DFT results

When CrMoN2 in P-3m1 is calculated with WC (remark: doubtful), the electronic DOS in a window of about ±0.2 eV centered on the Fermi energy is 0.683 states/eV per atom and the mean Fermi speed is 4.362 10⁵ m/s.
We ran rSCAN on Sn4C3Ge in P-4m2 and found that its electronic DOS in a window of about ±0.2 eV centered on the Fermi energy is 0.086 states/eV per atom.
When Mn₂BiScO₆ in R3, no. 146 is calculated with PET-OMat-S (machine-learned potential), the elastic constant C44 is 59.65 GPa, the ν_VRH is 0.299, the longitudinal sound speed in the polycrystalline material is 5.701 km s⁻¹, the transverse sound velocity v_t of the polycrystalline aggregate is 3.051 km s⁻¹ and the Debye temperature Θ_D from the average sound velocity is 440.6 K.
When GeSi₂O₆ in C222, no. 21 (+0.5% axial strain in the [100] direction) is calculated with DFT (r2SCAN) (remark: doubtful), the directionally averaged hole effective mass (harmonic mean) is 2.780 mₑ.
When TiAlAs in Fdd2 is calculated with MS2, the electronic DOS in a window of about ±0.2 eV centered on the Fermi energy is 0.332 states/eV per atom.
When HfSi₂ in P6/mmm, no. 191 is calculated with DFT (LDA), the electronic DOS in a window of about ±0.2 eV centered on the Fermi energy is 0.523 states/eV per atom and the mean Fermi speed is 7.570 10⁵ m/s.
When Ti₃ZrO₈ in P1, no. 1 (-0.5% (001) biaxial strain) is calculated with GFN1-xTB (tight binding) (remark: doubtful: it relaxed to a cell whose proportions differ from the given one's by over 8%), the directionally averaged hole effective mass (harmonic mean) is 1.389 mₑ, the strain energy per atom is 0.117 meV/atom and the mean biaxial stress (tension positive) is -0.271 GPa.
We ran PBE+U on Zn₂CdMn₉O₁₆ in C2, no. 5 and found that its V/N is 11.8 Å^3/atom.